First-principles data

| formula | space group | case | method | remark | result |
|---|---|---|---|---|---|
| zinc blende GaAs | F-43m, no. 216 | beryllium atom occupying a gallium lattice site neighboring an oxygen atom occupying an arsenic lattice site, charge 0, C3v symmetry, local vibrational mode: the 3rd highest of 3, shared by the defect's O and Be | r²SCAN | - | kinetic energy distribution (KED) fraction for the Be atom in the defect 0.66; kinetic energy distribution (KED) fraction for the O atom in the defect 0.16; highest single-atom kinetic energy fraction of the mode among 3 As neighbors at 2.21 Å from the defect Be atom 0.02; mode kinetic energy fraction on As at 2.21 Å from the defect Be atom (2nd highest value among 3 such neighbors) 0.02; maximum kinetic energy distribution (KED) fraction among the 3 gallium atoms 2.02 Å from the defect's oxygen 0.02; mode KE fraction on one Ga at 2.02 Å from defect O (2nd highest of 3 values) 0.02 |
| rutile SnO2 | - | phosphorus atom occupying an oxygen lattice site, 1E20 defects/cm3 of charge +3, P shifted off its lattice site (interstitial-like, adjacent vacancy), phonon scattering by carriers not included | HSE06 (partly with r2SCAN force constants) + T-matrix and Boltzmann transport | the same calculation in r2SCAN missed its lab check on dopants that give free carriers; the defect's scattering is probably a little low | in-plane (⊥ c) lattice thermal conductivity at room temperature 18.4 W/mK; κph(300 K) along c 26.3 W/mK |
| non-crystalline InGaZnO4 | - | reaction Ga-O + NH3 → Ga-NH2 + H-O of one molecule with one Ga-O bond, one representative site: d(Ga–O) = 1.84 Å, attacked Ga neighbors 4 O, leaving O neighbors 2 Ga + 1 Zn, ∠Ga–O–X = 118°, 122° from this bond | PBE0-D3(BJ) on r2SCAN+rVV10 geometries | a learned potential made the glass; the attacked bond doesn't fully break | calculated HOMO–LUMO gap of the transition-state cell at Γ 2.79 eV; calculated product-state energy gap of the cell at the Gamma point 2.77 eV |
| RhSi | Pnma, no. 62 | iridium diffusion via vacancies, starting pair Ir_Si–V_Si, lowest pair with Ir at Rh's site, cell axes with b < a < c | optB86b-vdW on r2SCAN geometries | the same calculation in r2SCAN missed its lab check; may not be converged with the cell's size | Q at fixed vacancy concentration 0.21 eV |
| H diffusion along the coincidence interface of Mo(110) with bcc Ta(110) | - | CSL-type match of 9:8 surface cells, in-plane rotation 19.5°, Ta strain 1.1% and 1.1% | GGA-PBEsol | the same calculation in r2SCAN missed its lab check; an idealized interface; an atom of the conductor has entered the other material | energy of H in the substitutional position above its ground-state configuration there 1.17 eV |
| α-quartz SiO2(0001) originally carrying 9.7 geminal silanols per square nanometre, with Cl in place of OH at 9.7 per square nanometre | - | recoil ejection of SiCl3 from the surface, whole SiCl3 group kicked along the outward surface normal, 1 Si–O bond to the surface, group's Si atom 1.94 Å below the topmost atom, 1.44 nm² cell, 0 K | r2SCAN molecular dynamics | not checked against measurements | estimated kinetic energy of outward center-of-mass motion of escaped SiCl3 for a recoil of 15.58 eV 0.73 eV; estimated kinetic energy of outward center-of-mass motion of escaped SiCl3 for a recoil of 16.35 eV 0.70 eV; estimated kinetic energy of outward center-of-mass motion of escaped SiCl3 for a recoil of 18 eV 1.06 eV; estimated kinetic energy of outward center-of-mass motion of escaped SiCl3 for a recoil of 18.99 eV 2.39 eV |
| the aqueous cleavage of the Si-N bond of SiF3-NHSi(CH3)3 (a cluster model of SiCN) by water | - | 3 further explicit waters, in pure water, associative path | PBE0-D3(BJ)/SMD//B3LYP-D4 | this method missed its lab check; in ωB97M-V/SMD it lies below a neighboring minimum, so is no barrier from that side | G_rel of the 2nd TS (H transfer, 25 °C, reference: reactants at infinite separation) 22.8 kJ mol⁻¹; free energy of the third activated complex (H transfer) relative to the sum of the individual reactant free energies at 25 °C 15.6 kJ mol⁻¹ |
| CdTe | F-43m, no. 216 | (111)[-1-12] shear loading, all other σij = 0 | HSE06 on r2SCAN geometries | the same calculation in r2SCAN missed its lab check; in r2SCAN an instability sets in before the peak | theoretical shear strength estimated at the r2SCAN peak-stress strain 4.53 GPa |
| wurtzite-structure AlN containing 4.17 at.% strontium and 4.17 at.% zirconium relative to total cations | - | cell relaxed to zero stress, single Al44Sr2Zr2N48 SQS, all units switched together via the layered hexagonal phase | r2SCAN+rVV10 | this method missed its lab check; real films switch at far lower fields | intrinsic coercive field from the maximum slope of the switching path, forward 29.4 MV/cm; Ec,int from the path's maximum slope, backward direction 29.1 MV/cm |
| perovskite BaZrO3 with 1 Zr for Ba and 1 Ba vacancy in 8 formula units | - | lowest arrangement found, stress-free, space group Pmm2, pseudocubic axes a ≤ b ≤ c | GGA-PBEsol | not checked against measurements | unit cell parameter a 4.097 angstrom; b-axis length 4.132 angstrom; unit-cell dimension c 4.163 angstrom; V/f.u. 70.49 Å3; mean octahedron–anion–octahedron bond angle 161.5 ° |
| clean Pt(111) single-crystal surface | - | ordered monolayer of the phosphonic acid C6H7O3P (R-PO(OH)2 → RPO3* + H2, R = phenyl), coverage 5 molecules nm⁻², 2 per surface cell | rev-vdW-DF2 | this kind of calculation missed its lab check; such tilts were far too large | average tail tilt angle from the surface normal 1 ° |
| a-InGaZnO (In:Ga:Zn = 1:4:1) | - | O atom (bonded to 1 In and 2 Ga; 3.42 Å from the defect) at interstitial H (charge +1; as a hydroxyl; nearest metals Ga at 2.3 Å, Ga at 2.4 Å, Ga at 2.7 Å, Ga at 3.0 Å and Ga at 3.0 Å) | r²SCAN | not checked against measurements; a learned potential made the glass; without the cell's charged background, about 0.2 eV higher per unit of positive charge; with the core hole its sign may differ | initial-state O 1s core-level binding energy shift relative to the O average in the defect-free film -0.42 eV; O 1s binding energy shift in the initial-state approximation, relative to the same atom without the defect -0.01 eV |
| ZnTe | F-43m, no. 216 | under [100] uniaxial tensile stress | r²SCAN | past the first instability in r2SCAN | lowest normal-mode frequency of a small supercell at tensile strain ε = 30% (centre-of-mass translations omitted, negative for an unstable mode) -1.42 THz; lowest normal-mode frequency of a small supercell at tensile strain ε = 32.5% (centre-of-mass translations omitted, negative for an unstable mode) -2.22 THz; lowest normal-mode frequency of a small supercell at tensile strain ε = 37.5% (centre-of-mass translations omitted, negative for an unstable mode) -3.31 THz |
| the reactant complex of the gas-phase ligand exchange NiCp(NO) + AlCl3 → NiCl(NO) + AlCpCl2 | - | singlet | ωB97X-D3(BJ) | spin-contaminated | S − S(separated reactants) at 298 K and 1 bar -151.0 J/(mol K); N···Al separation in the additional bonding contact between the reactants 1.96 angstrom; Mayer bond index of the additional N–Al bond joining the two reactants 0.64; overall charge on the first reactant's atoms by Hirshfeld (stockholder) partitioning 0.12 e; magnitude of the net spin population on the first reactant's atoms 0.00 |
| PtAl2 | Fm-3m, no. 225 | - | PBEsol + non-self-consistent spin-orbit coupling on rescaled r2SCAN geometries | not checked against measurements | bulk ballistic G/A along [001] (T = 300 K) 0.869 ×10¹⁵ S/m² |
| OH on F-precovered Ir(211) (12.8 F/nm²) | - | supercell area of 1.09 nm² | RPBE//rev-vdW-DF2 | the same calculation in rev-vdW-DF2 missed its lab check on clean surfaces; the layer rearranges into a higher form than its reference, and a lower one may exist | formation energy w.r.t. H2O(g) + H2(g) 0.73 eV; weakening of adsorption relative to the clean surface (positive if weaker) 1.03 eV |
| monoclinic ZrO2 | - | chlorine atom occupying an oxygen lattice site neighboring a tantalum atom occupying a zirconium lattice site, charge +1, spin 1/2, on the O site with 3 Zr at a mean 2.09 Å, about C1 symmetry, nucleus: Cl with 1 Ta at 2.37 Å, 2 Zr at 2.45 to 2.61 Å and 3 O at 2.63 to 2.71 Å, part of the defect, 2.37 Å from the atom with the most spin | HSE | the isotropic part lacks core polarization; in a test radical the isotropic part was over 25% off the all-electron value | ³⁵Cl isotropic HFCC -5.99 MHz; ³⁵Cl dipolar hyperfine constant T (A∥ = a_iso + 2T) 1.45 MHz |
| VC | Fm-3m, no. 225 | interstitial oxygen diffusion, at the energy minimum O displaces one C atom and sits on its lattice site | r2SCAN+rVV10 + harmonic transition-state theory on rescaled r2SCAN geometries and vibrations | not checked against measurements; run without spin, though r2SCAN would give the crystal moments; a lower path may have been missed; most of the impurity would be trapped at vacancies, so a measured diffusivity would be lower | log10 of the diffusion coefficient in m²/s at 100 °C -60.3; log10 of the diffusion coefficient in m²/s at 400 °C -36.7; log10 of the diffusion coefficient in m²/s at 800 °C -25.7; effective activation energy of diffusivity, −kB d(ln D)/d(1/T), at 400 °C 3.92 eV; log10 D0 (D0 in m²/s, T = 400 °C) -7.4 |
| monoclinic HfO2 | P21/c | S on O's site next to Zr on Hf's site, charge -1, spin 1/2, on the O site with 3 Hf at a mean 2.08 Å, about C1 symmetry, nucleus: Zr with 6 O at 2.18 to 2.28 Å and 1 S at 2.40 Å, part of the defect and with the most spin | HSE | not checked against measurements | e²qQ/h (⁹¹Zr) 26.9 MHz; ηQ 0.78 |
| ordered Hf0.5Zr0.5O2 | P21, no. 4 | iron in an interstitial position, atomically ordered alloy, growth limit most favourable to defect formation, iron chemical potential of 0 eV measured from the element | r2SCAN with HSE06 band edges | a lower state may be missing; the defect may not keep this charge in a larger cell; an unsure finite-size correction; not checked against measurements | charge-state +6 formation energy (EF at the VB maximum) -6.02 eV |
| the gas-phase ligand exchange MoHCp(CO)3 + Al(CH3)3 → MoH(CH3)(CO)3 + Al(CH3)2Cp | - | - | PBE0-D3(BJ)//ωB97X-D3(BJ) | not checked against measurements | ΔrH(298 K) 244.1 kJ mol⁻¹ |
| the reaction MoF6* → MoF5* + F* on Mo(321) precovered with 10.8 O per nm² | - | 1.11 nm² cell | harmonic transition-state theory on r2SCAN+rVV10//rev-vdW-DF2 | the same calculation in rev-vdW-DF2 missed its lab check on clean surfaces' barriers; the layer rearranges into a higher form than its reference, and a lower one may exist; may be too fast, as any rise to the separated fragments isn't counted; further bonds break past the saddle | log10(reaction probability per collision from the gas) at 300 °C, site blocking by the layer ignored 0.0 |
| non-crystalline TiO2 | - | one N2 molecule, at one cell's bottleneck, in a ring of 5 Ti and 5 O atoms, centred 1.59 Å from the nearest atom of the undisturbed glass, closest contact N to O 2.25 Å | r2SCAN+rVV10 | not checked against measurements; a learned potential made the glass; bonds of the glass change | permeation energy barrier ΔE_perm (top of the easiest pathway through the glass, with the free gas as zero) 3.20 eV; activation energy for diffusion, from the most stable site to the top of the easiest path through the glass 2.88 eV; zero-point energy (ZPE) correction to the energy barrier for permeation 0.07 eV |
| amorphous In-Zn oxide (In:Zn = 1:1) | - | O atom (bonded to 2 In and 2 Zn; 3.10 Å from the defect) at an O vacancy holding one H (charge +1; as H on metal; the missing O was bonded to 2 In and 2 Zn; nearest metals Zn at 1.9 Å, In at 2.1 Å, In at 2.2 Å, Zn at 2.3 Å and Zn at 3.0 Å) | r²SCAN | not checked against measurements; a learned potential made the glass; without the cell's charged background, about 0.2 eV higher per unit of positive charge; with the core hole its sign may differ | initial-state O 1s core-level binding energy shift relative to the O average in the defect-free film -0.01 eV; O 1s binding energy shift in the initial-state approximation, relative to the same atom without the defect 0.06 eV |
| 4H-SiC | P63mc | Nb on Si's site, 4H polytype, charge -1, spin 1, on the quasi-cubic site of Si, about C3v symmetry | r2SCAN on HSE06 geometries | - | total spin-up minus spin-down population of the C atoms 0.38 electrons; total spin-up minus spin-down population of the Nb atoms 1.24 electrons; total spin-up minus spin-down population of the Si atoms 0.38 electrons |
| Al-doped ferroelectric ZrO2 (Pca21, 12.5% cation substitution, 3.12% of O sites vacant for charge compensation) with dopants filling adjacent (001) cation planes one after another | - | stress-free Zr28Al4O62 cell, monodomain, 1 = long axis, 3 = polarization direction with fluorite as the nonpolar reference | GGA-PBEsol | not checked against measurements | e33 -1.15 C/m2; e31 -1.48 C/m2; e32 -1.51 C/m2; e15 -0.20 C/m2; e24 0.98 C/m2 |
| interstitial O near the interface of SiO2 on Si0.5Ge0.5(001) strained to Si | - | 0.8 Å into the Si0.5Ge0.5 from interface 2, bonded to 2 Si at charge 0, bonded to 2 Si at charge -2 | HSE | one site in one model; one charge is only metastable; its rebonding leaves an atom further out short of a bond; not converged with the cell's size; its depth differs with its charge; this method missed its lab check; includes rebonding | offset ΔQ of the potential energy minima in the configuration coordinate diagram, 0/-2 11.5 amu^½ Å |
| MgZnO2 (Pmc21) with Ce on 3.12% of the Zn sites (6.6×10²⁰ cm⁻³) | - | ordered alloy, periodic array of neutral dopants, at the undoped r2SCAN lattice, no spin-orbit coupling | LAK on r2SCAN geometries | not checked against measurements | total spin moment per impurity 1.01 Bohr magnetons; magnetic moment of the cerium atom 0.99 Bohr magnetons; mag. moment on the atoms bonded to Ce -0.04 Bohr magnetons |
| (111)-oriented TiN with one NH on every N site of the next growth layer | - | O atom (in C4H10AlO; bonded to C and Al; accepting an H bond from N) of the adsorbed product of the step N-H* + AlMe2(OiPr) → N-AlMe(OiPr)* + CH4, 1.08 nm⁻² coverage | PBEsol ΔSCF on r2SCAN+rVV10 geometries | its lab check passed, but had no case like this; an idealized termination; the product may have lower forms; the hole is probably overscreened in this small cell | BE(O 1s) relative to the Fermi edge with single-line experimental calibration 531.59 eV |
| indium gallium oxide (amorphous, 1 In per 1 Ga) | - | O atom (bonded to 1 In and 2 Ga; 3.30 Å from the defect) at an O vacancy (charge +2; the missing O was bonded to 2 In and 1 Ga; nearest metals In at 2.1 Å, In at 2.7 Å, Ga at 3.0 Å, Ga at 3.0 Å and Ga at 3.2 Å) | r²SCAN | such values missed their lab check; a learned potential made the glass; includes a lasting rearrangement of the glass | electric quadrupole coupling constant C_Q of the O-17 nucleus 5.54 MHz; asymmetry parameter η of the electric field gradient tensor 0.52 |
| non-crystalline AlF3 | - | reaction Al* + NH3(g) → Al(NH3)* at a top Al atom (originally bonded to 5 F), 1.39 nm² supercell | rev-vdW-DF2//r2SCAN+rVV10 | not checked against measurements; a state may be metastable; one site of one small amorphous model | ligand-uptake reaction energy -1.30 eV |
| Sn-doped orthorhombic Pbcn HfO2 with 6.25% of cation sites doped | - | in-plane lattice fixed to the polar phase's (001) plane at +2% biaxial strain, most stable orientation of this phase, one Hf30Sn2O64 special quasirandom structure | GGA-PBEsol | not checked against measurements | energy above the polar Pca2_1 film 99.3 meV per formula unit |